Simulation summary

monoclinic hafnium dioxide, Sc substitutional on Hf paired with a Zr substitutional on Hf, charge 0, spin 1/2, about C1 symmetry, nucleus: O with 3 Hf at 2.04 to 2.18 Å, 2.71 Å from the atom with the most spin by PBEsol on HSE06 geometries → isotropic ¹⁷O HFCC -6.40 MHz, electron–nuclear dipolar coupling constant T for ¹⁷O (A∥ = A_iso + 2T) -11.7 MHz, local spin population from Voronoi analysis 0.075 electrons